Computed values

F-43m InSb host with cadmium incorporated at 3.12% of the indium lattice positions (4.5×10²⁰ cm⁻³), periodically arranged neutral impurities, cell dimensions from r2SCAN+rVV10 for the undoped crystal, no spin-orbit interaction; HSE06 on r2SCAN geometries (remark: this method missed its lab check); calculated change in E_g on adding as many holes to the undoped host in jellium: -0.012 eV; increase in the absorption threshold energy on adding the same number of holes to the undoped host in jellium: 0.392 eV; optical effective mass m*_opt of the dopant-free host with as many holes and a uniform neutralizing background: 0.369 m_0; bare plasma energy of the undoped host with the same number of holes in jellium: 1.30 eV
α-Ga2O3 (R-3c) containing 1.3×10²¹ cm⁻³ substitutional Ge on Ga sites (3.12% site fraction), neutral dopants in a periodic supercell, undoped r2SCAN lattice parameters, without SOC; HSE06 on r2SCAN geometries (remark: this method missed its lab check); calculated Δ(E_C − E_V) of the pristine host with the same density n of jellium-compensated electrons: -0.138 eV; m*_opt (undoped host + jellium, same electron concentration): 0.411 m_0; unscreened free-carrier plasma energy of the undoped crystal with as many electrons and a uniform neutralising background: 2.08 eV
SnO2 (P42/mnm) doped on the O site at an atomic ratio I/(I+O) of 3.12% (1.7×10²¹ cm⁻³), periodic neutral doping, host r2SCAN lattice, single mirror plane at the site, without spin-orbit coupling; TASK on r2SCAN geometries (remark: the same calculation in HSE06 missed its lab check; the host is distorted throughout the cell; another form is close in energy, and other methods may prefer it); calculated Δ(E_C − E_V) of the pristine host with the same density n of jellium-compensated electrons: -0.030 eV; absorption-edge upshift ΔE (undoped host + jellium, same electron concentration n): 1.717 eV; m*_opt (undoped host + jellium, same electron concentration): 0.456 m_0; unscreened free-carrier plasma energy of the undoped crystal with as many electrons and a uniform neutralising background: 2.28 eV
InAlP2 (P-4m2) with Te on 3.12% of the P sites (6.8×10²⁰ cm⁻³), ordered alloy, periodic array of neutral dopants, at the undoped r2SCAN lattice, no spin-orbit coupling; TASK on r2SCAN geometries (remark: the same calculation in HSE06 missed its lab check; the band edge that is followed isn't the host's outermost in this method); calculated Δ(E_C − E_V) of the pristine host with the same density n of jellium-compensated electrons: -0.033 eV
HfS2 (P-3m1) with N on 1.04% of the S sites (3.1×10²⁰ cm⁻³), bulk layered crystal, periodic array of neutral dopants, at the undoped r2SCAN+rVV10 lattice, no spin-orbit coupling; TASK on r2SCAN+rVV10 geometries (remark: the same calculation in HSE06 missed its lab check); calculated change in E_g on adding as many holes to the undoped host in jellium: 0.013 eV; optical effective mass m*_opt of the dopant-free host with as many holes and a uniform neutralizing background: 0.903 m_0; bare plasma energy of the undoped host with the same number of holes in jellium: 0.689 eV
GaSb (space group F-43m) doped with Si to 1.1×10²¹ cm⁻³ (6.25% substitution of Ga), periodically arranged neutral impurities, cell dimensions from r2SCAN+rVV10 for the undoped crystal, no spin-orbit interaction; TASK on r2SCAN geometries (remark: the same calculation in HSE06 missed its lab check); calculated Δ(E_C − E_V) of the pristine host with the same density n of jellium-compensated electrons: -0.013 eV
Ge (Fd-3m) with Cd on 1.56% of the Ge sites (6.8×10²⁰ cm⁻³), periodic array of neutral dopants, at the undoped r2SCAN lattice, no spin-orbit coupling, conduction band edge taken at L; r2SCAN meta-GGA (remark: the same calculation in HSE06 missed its lab check; the band edge that is followed isn't the host's outermost in this method); calculated change in E_g on adding as many holes to the undoped host in jellium: 0.015 eV
CdTe (F-43m) with Cl on 1.56% of the Te sites (2.3×10²⁰ cm⁻³), periodic array of neutral dopants, at the undoped r2SCAN+rVV10 lattice, no spin-orbit coupling; LAK on r2SCAN geometries (remark: the same calculation in HSE06 missed its lab check); calculated Δ(E_C − E_V) of the pristine host with the same density n of jellium-compensated electrons: -0.002 eV; absorption-edge upshift ΔE (undoped host + jellium, same electron concentration n): 0.818 eV; m*_opt (undoped host + jellium, same electron concentration): 0.276 m_0; unscreened free-carrier plasma energy of the undoped crystal with as many electrons and a uniform neutralising background: 1.06 eV